the reaction Ir(EtCp)(cod)* + O* → Ir(cyclo[CH2CH2CHCHCH2CHCHCH])(EtCp)* + OH* on Ir(100), cod: 1,5-cyclooctadiene by harmonic transition-state theory on RPBE//rev-vdW-DF2 => log10 of the forward rate constant in s⁻¹ (200 °C, per site at unit coverages) 0.4, log10 of the forward rate constant in s⁻¹ (300 °C, per site at unit coverages) 2.6, log10 of the forward rate constant in s⁻¹ (400 °C, per site at unit coverages) 4.1
dissociation of adsorbed SiF$_3$N(CH$_3$)$_2$ into adsorbed SiF$_2$N(CH$_3$)$_2$ and F on the Co/Si-terminated CoSi$_2$(110) surface by harmonic transition-state theory on RPBE//rev-vdW-DF2 (remark: the saddle is mainly another motion than the bond's breaking; the reactant is unbound in this method, so this means little) => log10 of the forward rate constant in s⁻¹ (200 °C) 3.9, log10 of the forward rate constant in s⁻¹ (300 °C) 5.3, log10 of the forward rate constant in s⁻¹ (400 °C) 6.3
the reaction CH3CH2OH* → CH3CH2O* + H* on Ru(0001) precovered with 2.0 CH2CHCHCH2 per nm², 1.02 nm² cell by harmonic transition-state theory on optB88-vdW//rev-vdW-DF2 (remark: the same calculation in rev-vdW-DF2 missed its lab check on clean surfaces' barriers) => log10 of the forward rate constant in s⁻¹ (200 °C) 8.8, log10 of the forward rate constant in s⁻¹ (300 °C) 9.5, log10 of the forward rate constant in s⁻¹ (400 °C) 10.0, log10 of the backward rate constant in s⁻¹ (300 °C, per site at unit coverages) 3.0
SiCl$_3$I* → SiCl$_2$I* + Cl* on the Si-terminated Mo$_5$Si$_3$(110) surface by harmonic transition-state theory on optB88-vdW//rev-vdW-DF2 (remark: the same calculation in rev-vdW-DF2 missed its lab check on barriers; DFT didn't follow the whole path) => log10 of the forward rate constant in s⁻¹ (200 °C) 11.0, log10 of the forward rate constant in s⁻¹ (300 °C) 11.3, log10 of the forward rate constant in s⁻¹ (400 °C) 11.5, log10 of the backward rate constant in s⁻¹ (300 °C, per site at unit coverages) -1.3, log10 of the reaction probability per collision from the gas (300 °C) -0.2
the reaction NH* + O* → OH* + N* on Rh(100) by harmonic transition-state theory on rev-vdW-DF2 (remark: this method missed its lab check on barriers) => log10 of the forward rate constant in s⁻¹ (200 °C, per site at unit coverages) 1.7, log10 of the forward rate constant in s⁻¹ (300 °C, per site at unit coverages) 3.5, log10 of the forward rate constant in s⁻¹ (400 °C, per site at unit coverages) 4.8, log10 of the backward rate constant in s⁻¹ (300 °C, per site at unit coverages) 4.9
CH$_2$C(N)NC* → CH$_2$CN* + CN* on Al/Ru-terminated RuAl(110) by harmonic transition-state theory on r²SCAN+rVV10//rev-vdW-DF2 (remark: the same calculation in rev-vdW-DF2 missed its lab check on barriers; the slab's lower magnetic state isn't used) => log10 of the forward rate constant in s⁻¹ (200 °C) 4.1, log10 of the forward rate constant in s⁻¹ (300 °C) 5.9, log10 of the forward rate constant in s⁻¹ (400 °C) 7.2, log10 of the backward rate constant in s⁻¹ (300 °C, per site at unit coverages) 3.1
the reaction ScCp2Cl* → ScCp2* + Cl* on Al/Sc-terminated Al3Sc(111) precovered with 10.3 H per nm², 2.03 nm² cell by harmonic transition-state theory on rev-vdW-DF2 (remark: this method missed its lab check on clean surfaces' barriers; may be too fast, as any rise to the separated fragments isn't counted) => log10 of the forward rate constant in s⁻¹ (200 °C) 6.5, log10 of the forward rate constant in s⁻¹ (300 °C) 7.5, log10 of the forward rate constant in s⁻¹ (400 °C) 8.3
the reaction CH4* → CH3* + H* on Si-terminated NbSi2(10-12) precovered with 3.9 Cl per nm², 1.53 nm² cell by harmonic transition-state theory on optB88-vdW//rev-vdW-DF2 (remark: the same calculation in rev-vdW-DF2 missed its lab check on clean surfaces' barriers) => log10 of the forward rate constant in s⁻¹ (200 °C) -4.3, log10 of the forward rate constant in s⁻¹ (300 °C) -1.9, log10 of the forward rate constant in s⁻¹ (400 °C) -0.1, log10 of the backward rate constant in s⁻¹ (300 °C, per site at unit coverages) -1.3, log10 of the reaction probability per collision from the gas (300 °C, if the layer doesn't block it) -12.8
elementary step Mo(NH$_3$)(PF$_3$)$_5$* → Mo(NH$_3$)(PF$_3$)$_4$* + PF$_3$* on the Mo/N termination of β-Mo$_2$N(001) by harmonic transition-state theory on rev-vdW-DF2 (remark: this method missed its lab check on barriers; a lower path, on which other bonds change too, may exist; only an estimate, as no saddle converged) => log10 of the forward rate constant in s⁻¹ (200 °C) 0.7, log10 of the forward rate constant in s⁻¹ (300 °C) 3.1, log10 of the forward rate constant in s⁻¹ (400 °C) 4.8, log10 of the backward rate constant in s⁻¹ (300 °C, per site at unit coverages) -11.8
the reaction Al(C2H5)3F* + ZrF3* → Al(C2H5)2F* + Zr(C2H5)F3* on Al-terminated D023-ZrAl3(110) by harmonic transition-state theory on RPBE//rev-vdW-DF2 (remark: the path's real top is probably higher; only an estimate, as no saddle converged) => log10 of the forward rate constant in s⁻¹ (200 °C, per site at unit coverages) 8.6, log10 of the forward rate constant in s⁻¹ (300 °C, per site at unit coverages) 9.3, log10 of the forward rate constant in s⁻¹ (400 °C, per site at unit coverages) 9.8, log10 of the backward rate constant in s⁻¹ (300 °C, per site at unit coverages) 6.5
reaction Ni(CH2CHCH2)(Cp)* → Ni(Cp)* + CH2CHCH2* on Si-terminated NiSi2(111) precovered with 5.2 CH3 per nm², slab cell with a surface area of 1.15 nm² by harmonic transition-state theory on RPBE//rev-vdW-DF2 (remark: DFT didn't follow the whole path; may be too fast, as any rise to the separated fragments isn't counted; the reactant is unbound in this method, so this means little) => log10 of the forward rate constant in s⁻¹ (200 °C) 10.9, log10 of the forward rate constant in s⁻¹ (300 °C) 11.5, log10 of the forward rate constant in s⁻¹ (400 °C) 11.9
SiF$_4$(ads) → SiF$_3$(ads) + F(ads) on tetragonal WSi$_2$(112) (Si termination, Si precoverage 14.5 nm⁻²), slab cell with a surface area of 1.24 nm² by harmonic transition-state theory on RPBE//rev-vdW-DF2 (remark: an adsorbed state may be short-lived; the barrier may be far too high, as the path may not begin at the reactant's lowest pose; the search may have missed a lower arrangement of the layer; DFT didn't follow the whole path) => log10 of the forward rate constant in s⁻¹ (200 °C) 0.9, log10 of the forward rate constant in s⁻¹ (300 °C) 2.8, log10 of the forward rate constant in s⁻¹ (400 °C) 4.1
the reaction chd* → cyclo[CH2CHCHCHCHCH]* + H* on Mo(110) precovered with 10.7 O per nm², 1.12 nm² cell, chd: 1,3-cyclohexadiene by harmonic transition-state theory on rev-vdW-DF2 (remark: this method missed its lab check on clean surfaces' barriers; the layer rearranges into a higher form than its reference, and a lower one may exist; the layer has a lower arrangement that the search missed; may be too fast, as any rise to the separated fragments isn't counted) => log10 of the forward rate constant in s⁻¹ (200 °C) 10.4, log10 of the forward rate constant in s⁻¹ (300 °C) 10.8, log10 of the forward rate constant in s⁻¹ (400 °C) 11.1
dissociation of adsorbed PH$_2$ into adsorbed PH and H on Mo/Si-terminated tetragonal MoSi$_2$(110) by harmonic transition-state theory on optB88-vdW//rev-vdW-DF2 (remark: the same calculation in rev-vdW-DF2 missed its lab check on barriers; the saddle is mainly another motion than the bond's breaking) => log10 of the forward rate constant in s⁻¹ (200 °C) 7.6, log10 of the forward rate constant in s⁻¹ (300 °C) 8.7, log10 of the forward rate constant in s⁻¹ (400 °C) 9.5, log10 of the backward rate constant in s⁻¹ (300 °C, per site at unit coverages) 5.1
CpH(ads) → Cp(ads) + H(ads) on Pt(111) by harmonic transition-state theory on rev-vdW-DF2 (remark: this method missed its lab check on barriers) => log10 of the forward rate constant in s⁻¹ (200 °C) 6.8, log10 of the forward rate constant in s⁻¹ (300 °C) 8.0, log10 of the forward rate constant in s⁻¹ (400 °C) 8.9, log10 of the backward rate constant in s⁻¹ (300 °C, per site at unit coverages) 5.0, log10 of the reaction probability per collision from the gas (300 °C) 0.0
reaction Al(N(CH3)2)3* → Al(N(CH3)2)2* + N(CH3)2* on Al-terminated θ-CuAl2(001) precovered with 3.8 N(CH3)2 per nm², slab cell with a surface area of 1.83 nm² by harmonic transition-state theory on r²SCAN+rVV10//rev-vdW-DF2 (remark: the same calculation in rev-vdW-DF2 missed its lab check on clean surfaces' barriers; the surface itself rearranges; the layer rearranges into a higher form than its reference, and a lower one may exist; may be too fast, as any rise to the separated fragments isn't counted) => log10 of the forward rate constant in s⁻¹ (200 °C) 6.0, log10 of the forward rate constant in s⁻¹ (300 °C) 7.2, log10 of the forward rate constant in s⁻¹ (400 °C) 8.0, log10 of the reaction probability per collision from the gas (300 °C, if the layer doesn't block it) -7.6